We ran r²SCAN on Ga2Sc2Se3Te3 (space group P2/m) and found that its N(E) within ~0.2 eV of EF is 0.174 states/eV per atom.
When tetragonal Zr₂NbSi₂ (space group P4/mbm) (ε_[110] = -1.2%, uniaxial) is calculated with SG4, the computed band gap is 0.00 eV.